amorphous SiBCN with 8% H (modelled as Si28B24N54C8H10), reaction B-N + CH3OH → B-OCH3 + H-N of one molecule with one B-N bond, mean over 3 typical bonds by r²SCAN on r²SCAN+rVV10 geometries (remark: barely checked against measurements; the glass is a bond-switching model; this glass's gap and easiest reactions may be those of defects; probably about 0.2 eV too low, to judge by coupled cluster on molecules; many such bonds gave no path; at some sites the attacked bond doesn't fully break; at some sites the H passes by way of another atom) → energy of the transition state with respect to the separated reactants (free molecule and glass) 1.82 eV, reaction barrier measured from the molecule's most stable state beside the bond 2.16 eV
amorphous oxide of Ga and Zn in the atomic ratio 5:1, Ga atom (neighbours O at 1.80, 1.86 and 1.94 Å; H at 1.55 Å; nearest metal Ga at 2.84 Å; 1.55 Å from the defect) at interstitial H (charge -1; as H on metal; nearest metals Ga at 1.5 Å, Zn at 2.1 Å, Ga at 2.5 Å, Ga at 2.8 Å and Ga at 2.9 Å) by r²SCAN ΔSCF (remark: not checked against measurements; a learned potential made the glass; usually not the lowest form at this charge; without the cell's charged background, about 0.2 eV higher per unit of positive charge) → Ga 2p XPS binding energy shift vs. the mean over Ga atoms in the defect-free film -0.35 eV
reaction Hf(N(CH3)2)3(Cp)* → Hf(N(CH3)2)3* + (Cp)* on Si-terminated HfSi(210) (axes b < c < a) by r²SCAN+rVV10//rev-vdW-DF2 (remark: the same calculation in rev-vdW-DF2 missed its lab check; DFT didn't follow the whole path) → activation energy from the adsorbed reactant 0.48 eV, transition-state energy referenced to the vapour-phase reactant -1.32 eV
hydroxylated (101) face of α-cristobalite SiO2 with 4.9 OH nm⁻² present as single silanols, band of the symmetric N-C stretch of CH3 bonded to N (mixed with the torsion of OH bonded to Si; Si-O stretch of OH bonded to Si; the lower in wavenumber of 2 such; one mode per cell) at the reacting site after the step O-H* + SiMe2(NMe2)2 → O-SiMe(NMe2)2* + CH4, A_cell = 1.6 nm² by rev-vdW-DF2 (remark: the product may have lower forms) → avg. bond length (stretching bonds) 1.473 Å
amorphous oxide of Ga and Zn in the atomic ratio 1:1, O atom (bonded to 2 Ga and 1 Zn; 3.19 Å from the defect) at interstitial H (charge +1; as a hydroxyl; nearest metals Zn at 2.3 Å, Ga at 2.6 Å, Ga at 2.6 Å, Zn at 2.6 Å and Zn at 2.7 Å) by r2SCAN (remark: not checked against measurements; a learned potential made the glass; without the cell's charged background, about 0.2 eV higher per unit of positive charge; with the core hole its sign may differ) → O 1s binding energy shift without final-state effects, relative to the O average in the defect-free film 0.03 eV, initial-state O 1s core-level binding energy shift relative to the same atom in the defect-free structure 0.11 eV
second saddle point along the reaction path for Ta–O bond rupture by H3PO4 in water-solvated TaO(OH)2-OTaO(OH)2 (cluster model for Ta2O5), 6 further explicit waters, etchant at 1 mol/L, a path on which the metal first binds the new group; at this point: H transfer by ωB97M-V/SMD//B3LYP-D4 → Wiberg bond index of the Ta–O bond to the leaving group 0.53, IAO partial charge of the central Ta 2.01 e, net atomic charge of the leaving O from IAO population analysis -0.81 e
reaction Rh(CH2CHCHCH2)(Cp)* → Rh(cyclo[CCHCHCHCH])(CH2CHCHCH2)* + H* on Rh(111) precovered with 5.7 NH per nm², lateral cell area: 1.57 nm² by harmonic transition-state theory on RPBE//rev-vdW-DF2 (remark: may be too fast, as any rise to the separated fragments isn't counted) → log10 of the reactive sticking probability at 300 °C, assuming no blocking by the layer -23.2
4H-SiC (space group P63mc), W on C's site, 4H polytype, hexagonal (h) C site, charge +3, 1 unpaired electron, W relaxed off the site, like an interstitial beside a vacancy, no free-carrier scattering, 1e20 defects/cm³, averaged over directions by PBEsol (partly with r²SCAN force constants) + T-matrix and Boltzmann transport (remark: the same calculation in r2SCAN missed its lab check on dopants that give free carriers; the defect's scattering is probably a little low; leaves out scattering by the defect's spin or reorientation; from a small supercell, whose images affect the defect strongly) → loss of lattice thermal conductivity (LTC) at 300 K 81 %, excess thermal resistivity at 300 K 10 m K/kW
rutile tin dioxide, V_{Sn}-Sb_{Sn} associate, most stable geometry for each charge state by HSE06 (remark: the supercell may bias an open shell's anisotropy; not checked against measurements) → E_f(strained) − E_f(unstrained) for q = -2 at EF = E_VBM, hydrostatic ΔV/V0 = -1.5% 82 meV, E_f(strained) − E_f(unstrained) for q = -2 at EF = E_VBM, hydrostatic ΔV/V0 = +1.5% -109 meV, strain-induced shift in formation energy under -2% in-plane biaxial strain on (001), q = -2, EF = E_VBM 187 meV, strain-induced shift in formation energy under +2% in-plane biaxial strain on (001), q = -2, EF = E_VBM -303 meV, E_form(ε = -1%) − E_form(ε = 0), uniaxial σ ∥ [100], q = -2, EF = EV, lowest-energy orientation 19 meV, E_form(ε = +1%) − E_form(ε = 0), uniaxial σ ∥ [100], q = -2, EF = EV, lowest-energy orientation -33 meV
La_Hf substitution in the TiN(001)/amorphous HfO2/TiN(001) sandwich, d = 2.5 Å from the electrode's outermost plane, interface 1, 1 N + 5 O coordination, 8.6×10¹³ cm^-2 by PBEsol (remark: one site in one model; includes a wider rearrangement of the stack; not checked against measurements) → ΔE_form (Fermi level of the electrode, dhcp La and hcp Hf reference phases) -0.43 eV
amorphous In-Ga-Zn-O (In:Ga:Zn = 2:1:2), O atom (bonded to 4 Zn at 1.92 to 1.98 Å), defect-free, melt-quenched sample 6 by r²SCAN with semicore states (remark: such values missed their lab check; a learned potential made the glass) → ¹⁷O C_Q -1.45 MHz
Ruddlesden-Popper Ba5Sn4O13, stress-free, space group I4/mmm, the ideal Ruddlesden-Popper cell's axes a ≤ b by PBEsol on r²SCAN+rVV10 geometries (remark: not checked against measurements) → a-axis Born effective charge averaged over the O atoms -2.41 e, average O Born charge Z* parallel to b -2.41 e, mean O Born charge Z* parallel to the c axis -2.37 e